Computed values

Task: estimate the optB88-vdW result for orthorhombic Tl₃H₂F [Immm, No. 71] (at 1.5 gigapascals) (remark: without LO-TO splitting).
Answer: maximum zone-center phonon frequency (no LO-TO splitting) 509 1/cm

Q: What does HSE12+SOC give for tetragonal NbVN [P4/nmm, No. 129]?
A: The computed VBM–CBM gap is 0.0 eV.

Task: estimate the hybrid DFT (HSE06) result for monoclinic Ta₂Nb₂Au [C2/m, No. 12].
Answer: electronic DOS in a window of about ±0.4 eV centered on the Fermi energy 0.689 states/eV per atom, highest zone-center phonon frequency of the computed cell 227.3 1/cm and mixing energy relative to Ta₄Au and Nb₄Au in the I4/m structure -3.556 meV atom⁻¹

Task: estimate the DFT (PBEsol) result for monoclinic ordered PbCdS₁.₅Te₀.₅ [Cm, No. 8] ([010] axis strained uniaxially by +1.6%) (remark: doubtful: this method may have relaxed the cell to another structure than the given one).
Answer: computed VBM–CBM gap 0.5 eV

Task: estimate the DFT (r2SCAN) result for Mg2ZrTiN4 [P2/m].
Answer: hole effective mass (harmonic mean over directions) 0.465 m_0

Task: estimate the GAM result for tetragonal Y₆Pd₂LiAg₃ [I4mm, No. 107].
Answer: mean atomic volume 25 Å^3/atom

Q: What does MACE-MPA-0 (machine-learned potential) give for rhombohedral Ca₂AlBiO₆ [R3, No. 146]?
A: The C44 is 49.84 GPa, the ν (Hill average) is 0.300, the longitudinal wave velocity of the polycrystalline aggregate is 6.007 km s⁻¹, the S-wave velocity of the polycrystalline material is 3.211 km s⁻¹ and the Debye temperature from elastic wave velocities is 451.3 K.

Q: What does hybrid DFT (HSE06) give for tetragonal tungstic oxide [P-42₁m, No. 113] (biaxial ε∥ = -1.5%, (100) plane)?
A: The lowest q = 0 optical phonon frequency ν_opt (minus sign if imaginary) is 35.82 1/cm.